* a-InGaZnO₄ at a low density of 5.24 g/cm³, O atom (bonded to 1 In and 2 Ga; 2.72 Å from the defect) at an O vacancy holding one H (charge +1; as H on metal; the missing O was bonded to 2 Ga and 1 Zn; nearest metals Ga at 1.7 Å, Zn at 1.8 Å, Ga at 2.8 Å, Zn at 3.4 Å and Ga at 3.7 Å): LAK on r²SCAN geometries (remark: such values missed their lab check; a learned potential made the glass; the structure isn't a minimum in HSE06; includes a lasting rearrangement of the glass) ¹⁷O NMR quadrupolar coupling parameter C_Q 5.74 MHz